Task: estimate the rev-vdW-DF2//r²SCAN+rVV10 result for MoCl5 adsorbed on a full inhibitor layer of butanoic acid (bound by nPrCOOH + OH* → C4H7O2* + H2O; 3.4 per nm²) on a-SiO$_{2}$ (4.1 OH/nm²) (1.45 nm² of surface per supercell) (remark: not checked against measurements; one patch of a glass that a learned potential made; the slab has a lower form).
Answer: molecular adsorption energy (negative if bound) -1.10 eV

Task: estimate the r²SCAN+rVV10//rev-vdW-DF2 result for the W(CO)_ads → W_ads + CO_ads step on Si-terminated WSi$_{2}$(112) with the tetragonal structure (remark: the same calculation in rev-vdW-DF2 missed its lab check; the top lies below the separated reactants or products).
Answer: intrinsic activation energy of the surface step, from the adsorbed reactant 1.37 eV